First-principles data

- Pb2CdSTe2 (P-3m1): DFT-PBEsol (remark: doubtful: the gap is so narrow that the bands may be inverted) hole effective mass (harmonic mean over directions) 0.455 m_e
- TiSiC2 (P-4m2): DFT (r2SCAN) (remark: doubtful: two programs disagree under PBEsol) κL along the c axis at 300 K 68.63 W/(m·K)